First-principles data

Calculations on GeO2 (space group No. 87) with SOGGA yield a heat of formation of -1.74 eV atom⁻¹. Experimentally, GeO2 (amorphous) has a formation enthalpy of -129.08 kcal/mol.